Calculated properties

With HSE03, we obtain for MgMnCo2 (P4/mmm) (-0.75% biaxial strain in the (001) plane) (remark: doubtful: it relaxed to a cell whose proportions differ from the given one's by over 8%) a magnetization M of 1.9 Bohr magnetons per atom.
Calculations on L10 MnPd (-2.25% uniaxial strain along [110]) with r2SCAN+SOC yield a magnetization M of 0.0 Bohr magnetons per atom.
Calculations on MnSn2 (manganese distannide) (I4/mcm) with mBEEF yield a magnetization M of 1.1 Bohr magnetons per atom.
With r2SCAN meta-GGA, we obtain for wolframite nickel tungstate (-1.5% biaxial strain in the (100) plane) (remark: not the ground state) a magnetization M of 0.3 Bohr magnetons per atom.
Calculations on Zr2VN3 (Immm) with HSE06 hybrid DFT yield a magnetization M of 0.4 Bohr magnetons per atom.
With r2SCAN0, we obtain for Ni2SiO4 (nickel orthosilicate) (Fd-3m) (-1.5% biaxial strain in the (111) plane) (remark: doubtful) a magnetization M of 0.3 Bohr magnetons per atom.
With AM05, we obtain for Ba2LaRuO6 (P-1) (at 8 GPa) (remark: not the ground state) a magnetization M of 0.3 Bohr magnetons per atom.
Calculations on Co2AuIn (P4/mmm) with GGA-PBEsol yield a magnetization M of 0.5 Bohr magnetons per atom.
With MS0, we obtain for LaMnAsO6 (P312) (on the lattice of LaMnSbO6) a magnetization M of 0.3 Bohr magnetons per atom.
Calculations on NbV3Pd8 (C2/m) (on the lattice of Ta3NbPd8) with GGA-PBEsol (remark: doubtful) yield a magnetization M of 0.0 Bohr magnetons per atom.
With DFT-LDA, we obtain for Cr3Al (Fm-3m) (remark: doubtful) a magnetization M of 0.7 Bohr magnetons per atom.
Calculations on PrIrPt (Imma) with r2SCAN meta-GGA yield a magnetization M of 0.7 Bohr magnetons per atom.
Calculations on ScSbFe2O6 (R3) (on the lattice of ScSbNi2O6) with HSE06 hybrid DFT yield a magnetization M of 0.8 Bohr magnetons per atom.
Calculations on NbVCl6 (I4/mmm) with OFR2 (remark: not the ground state) yield a magnetization M of 0.0 Bohr magnetons per atom.
With DFT-LDA, we obtain for GdTi2Mn3 (P4/mmm) (remark: not the ground state) a magnetization M of 1.7 Bohr magnetons per atom.
Calculations on VSnO4 (I41md) with HSEsol yield a magnetization M of 0.2 Bohr magnetons per atom.
With mBEEF, we obtain for MgNi2Zn3 (P6/mmm) (on the lattice of MgPd2Zn3) a magnetization M of 0.0 Bohr magnetons per atom.
With GGA-PBEsol, we obtain for Au3Mn2 (I4/mmm) (remark: not the ground state) a magnetization M of 1.6 Bohr magnetons per atom.
With DFT-LDA, we obtain for Ba2OsBiO6 (R-3) (+0.75% uniaxial strain along [1-100]) (remark: not the ground state) a magnetization M of 0.3 Bohr magnetons per atom.
Calculations on MoTeS4 (P2/m) (+1% biaxial strain in the (100) plane) with r2SCAN+rVV10 yield a magnetization M of 0.3 Bohr magnetons per atom.
With SOGGA, we obtain for MgTi2Au3 (P4/mmm) a magnetization M of 0.1 Bohr magnetons per atom.
Calculations on BaCu3O4 (Cmmm) (+4.5% uniaxial strain along [001], other dimensions held) with BEEF-vdW yield a magnetization M of 0.1 Bohr magnetons per atom.
With r2SCAN meta-GGA, we obtain for Sr2MnPbTe4 (P2/m) (on the lattice of Sr2CaPbTe4) a magnetization M of 0.6 Bohr magnetons per atom.
Calculations on CoMoN2 (P63mc) with PBEsol+SOC yield a magnetization M of 0.6 Bohr magnetons per atom.
Calculations on VPSe (Immm) (on the lattice of NbPSe) with HSE06 hybrid DFT yield a magnetization M of 0.4 Bohr magnetons per atom.
With HSE06 hybrid DFT, we obtain for CrAu3 (Pm-3m) a magnetization M of 1.2 Bohr magnetons per atom.
Calculations on Cr3FeAl4 (P4/mmm) with GGA-PBEsol (remark: not the ground state) yield a magnetization M of 1.1 Bohr magnetons per atom.
With r2SCAN+D3(BJ), we obtain for O (oxygen) (P42/mnm) (at 3 GPa) a magnetization M of 1.0 Bohr magnetons per atom.
Calculations on Rb2NbMnF6 (Fm-3m) with HSE06 hybrid DFT (remark: doubtful: a reported test of magnetic order or of stability may not show what is said of it) yield a magnetization M of 0.2 Bohr magnetons per atom.
Calculations on VCr3SeS5 (P1) with HISS (remark: not the ground state) yield a magnetization M of 1.1 Bohr magnetons per atom.
With DFT-LDA, we obtain for FeAl (Imma) a magnetization M of 1.0 Bohr magnetons per atom.
With DFT-LDA, we obtain for Ti4NbCo (P4/mmm) (+6.75% shear strain between [001] and [100]) a magnetization M of 0.0 Bohr magnetons per atom.